Simulation summary

Formula & Symmetry & System & Functional & Remark & Result \\
\hline
Ni1 Si1 & Pnma & Ir atom occupying a Si lattice site, element-rich limits at μ$_{i}$ = μ$_{i}$(pure element) or where a vacancy formation energy reaches zero, other compounds neglected & r2SCAN meta-GGA & not checked against measurements & solution energy of Ir under Ni-rich conditions, relative to bulk Ir 1.16 eV; solution energy of Ir under Si-rich conditions, relative to bulk Ir 2.11 eV \\
amorphous Ga2O3 & - & one Ar atom, at one cell's lowest site, centred 2.62 Å from the nearest atom of the undisturbed glass, closest contact Ar to O 2.85 Å & r²SCAN+rVV10 & not checked against measurements; a learned potential made the glass & ΔE$_{sol}$ (free gas → dissolved state, negative if exothermic) 0.20 eV; solution-energy zero-point correction ΔE$_{ZPE}$ 0.03 eV \\
Si2 Ti1 & Cmcm & N at an interstitial site, most favorable position, N surrounded by 3 Si and 2 Ti atoms, supplied by NH$_{3}$ decomposition with H$_{2}$ evolution & PBEsol on rescaled r²SCAN geometries & not checked against measurements & solution energy E$_{sol}$ excluding zero-point energy 2.18 eV; zero-point-corrected dissolution energy (zero-point term from r²SCAN) 1.78 eV \\
Sc$_{2}$O$_{3}$ with an amorphous structure & - & one Kr atom, min.-energy site, 1 cell, d(center–nearest atom) = 2.29 Å in pristine glass, min. contact d(Kr···Sc) = 2.64 Å & rev-vdW-DF2 on r²SCAN+rVV10 geometries & not checked against measurements; a learned potential made the glass; bonds of the glass change & ΔE$_{sol}$ (free gas → dissolved state, negative if exothermic) 2.32 eV \\
organosilicate glass (SiCOH) with one methyl group to each Si (modelled as Si22C22O33H66) & - & one NO molecule, at one cell's lowest site, centred 2.64 Å from the nearest atom of the undisturbed glass, closest contact N to H 2.49 Å & rev-vdW-DF2 on r²SCAN+rVV10 geometries & not checked against measurements; the glass is a bond-switching model; the search can miss sites where the gas takes an electron or reacts & ΔE$_{sol}$ (free gas → dissolved state, negative if exothermic) -0.23 eV \\
Ta4N3 & I4/mmm & Cu on N's site, vacancy-ordered rock-salt structure, the lowest of the inequivalent sites & RPBE on r²SCAN geometries & not checked against measurements & E$_{sol}$(Cu) vs. bulk Cu and N$_{2}$ 4.96 eV \\
Co & P6$_{3}$/mmc & S trapped at a vacancy, ferromagnetic, S coordinated by 12 Co, including the vacancy formation energy, referenced to H$_{2}$S with H$_{2}$ released & r²SCAN on rescaled RPBE geometries & not checked against measurements; this functional tends to overestimate metals' moments & solution energy E$_{sol}$ excluding zero-point energy 0.71 eV; dissolution energy with RPBE zero-point correction 0.59 eV \\
C1 Ti1 & Fm$\bar{3}$m & Ir atom occupying a Ti lattice site, element-rich limits at μ$_{i}$ = μ$_{i}$(pure element) or where a vacancy formation energy reaches zero, other compounds neglected & optB86b-vdW on r²SCAN geometries & not checked against measurements & solution energy of Ir under Ti-rich conditions, relative to bulk Ir 2.61 eV; solution energy of Ir under C-rich conditions, relative to bulk Ir 1.75 eV \\
an extra Rh atom in amorphous CaMgSi2O6 & - & charge +2, Fermi level at mid-gap, mean over cells' lowest sites & r²SCAN+rVV10 on r²SCAN geometries & not checked against measurements; a learned potential made the glass & E$_{sol}$ vs. bulk Rh 2.96 eV; E$_{sol}$ (ref. free Rh atom) -2.83 eV \\
amorphous La2Si2O7 & - & one Kr atom, at one cell's lowest site, centred 2.86 Å from the nearest atom of the undisturbed glass, closest contact Kr to O 3.01 Å & PBE0-D3(BJ) on r²SCAN+rVV10 geometries & not checked against measurements; a learned potential made the glass & ΔE$_{sol}$ (free gas → dissolved state, negative if exothermic) 0.01 eV \\
Al1 Ru1 & Pm$\bar{3}$m & Os atom occupying an Al lattice site, element-rich limits at μ$_{i}$ = μ$_{i}$(pure element) or where a vacancy formation energy reaches zero, other compounds neglected & r2SCAN meta-GGA & not checked against measurements & solution energy of Os under Ru-rich conditions, relative to bulk Os 0.65 eV; solution energy of Os under Al-rich conditions, relative to bulk Os 2.07 eV \\
Ni2Al3 & P-3m1 & Zr on Al's site, the lowest of the inequivalent sites, rich limits set by the pure elements or spontaneous vacancies, ignoring other compounds & optB86b-vdW on r²SCAN geometries & not checked against measurements & solution energy of Zr under Ni-rich conditions, relative to bulk Zr 0.10 eV; solution energy of Zr under Al-rich conditions, relative to bulk Zr 1.13 eV \\
As$_{2}$Se$_{3}$ with an amorphous structure & - & one NH3 molecule, min.-energy site, 1 cell, d(center–nearest atom) = 2.97 Å in pristine glass, min. contact d(N···As) = 2.64 Å & rev-vdW-DF2 on r²SCAN+rVV10 geometries & not checked against measurements; a learned potential made the glass & ΔE$_{sol}$ (free gas → dissolved state, negative if exothermic) -0.49 eV \\
Ir1 O2 & P4$_{2}$/mnm & I trapped at a vacancy of O, I adjacent to 4 Ir and 6 O, including the cost of creating the vacancy, HI as I source with H$_{2}$ as by-product, elemental reservoir for the removed O & r2SCAN meta-GGA & not checked against measurements & solution energy E$_{sol}$ excluding zero-point energy 7.55 eV; E$_{sol}$ (with ZPE) 7.59 eV \\
C1 N1 Ti2 & I4$_{1}$/amd & Be atom occupying a C lattice site, chemically ordered alloy & optB86b-vdW on r²SCAN geometries & not checked against measurements & Be impurity formation energy, referenced to bulk Be and diamond 3.10 eV \\
Mo1 Si2 & I4/mmm & S trapped at a vacancy of Mo, S neighboring 5 Si, incl. Mo vacancy formation, μ_S from H$_{2}$S with H$_{2}$ as product, μ_Mo from pure Mo & r2SCAN meta-GGA & not checked against measurements; vacancy energies converge slowly with the cell's size in this crystal & solution energy E$_{sol}$ excluding zero-point energy 5.95 eV; E$_{sol}$ (with ZPE) 5.86 eV \\
N1 Ta1 & P$\bar{6}$2m & Ar trapped at a vacancy of Ta, most stable inequivalent Ta site, Ar with 3 N + 1 Ta neighbours, including the vacancy formation energy, gaseous Ar reference, Ta removed to elemental Ta & r2SCAN meta-GGA & not checked against measurements & solution energy E$_{sol}$ excluding zero-point energy 9.23 eV; E$_{sol}$ (with ZPE) 9.28 eV \\
Si2 W1 & I4/mmm & Rh at an interstitial site & r2SCAN meta-GGA & not checked against measurements; may not be converged with the cell's size & E$_{sol}$(Rh) vs. bulk Rh 3.89 eV \\
GeO$_{2}$ with an amorphous structure & - & one HF molecule, min.-energy site, 1 cell, d(center–nearest atom) = 2.54 Å in pristine glass, min. contact d(H···O) = 1.59 Å & rev-vdW-DF2 on r²SCAN+rVV10 geometries & not checked against measurements; a learned potential made the glass & ΔE$_{sol}$ (free gas → dissolved state, negative if exothermic) -0.51 eV \\
N1 Ti1 & Fm$\bar{3}$m & Cd atom occupying a N lattice site, element-rich limits at μ$_{i}$ = μ$_{i}$(pure element) or where a vacancy formation energy reaches zero, other compounds neglected & PBEsol on r²SCAN geometries & not checked against measurements & solution energy of Cd under Ti-rich conditions, relative to bulk Cd 7.29 eV; solution energy of Cd under N-rich conditions, relative to bulk Cd 9.83 eV \\
VN & P-6m2 & Si on V's site & PBEsol on r²SCAN geometries & not checked against measurements & dissolution energy of Si with elemental bulk Si and V as reference states 3.55 eV \\
Al1 Sc1 & Pm$\bar{3}$m & Ag atom occupying a Sc lattice site & PBEsol on r²SCAN geometries & not checked against measurements & dissolution energy of Ag with elemental bulk Ag and Sc as reference states 0.82 eV \\
Si3 Ti5 & P6$_{3}$/mcm & S trapped at a vacancy of Ti, Ti vacancy plus S, lowest of the inequivalent sites, 5 Ti in the first shell, vacancy formation energy included, S reference H$_{2}$S minus released H$_{2}$, removed Ti relative to pure Ti & r2SCAN meta-GGA & not checked against measurements; a site further from the vacancy may bind it more & solution energy E$_{sol}$ excluding zero-point energy 0.47 eV; E$_{sol}$ (with ZPE) 0.40 eV \\
B2 Hf1 & P6/mmm & Na atom occupying a Hf lattice site & r2SCAN meta-GGA & not checked against measurements; may not be converged with the cell's size & dissolution energy of Na with elemental bulk Na and Hf as reference states 3.86 eV \\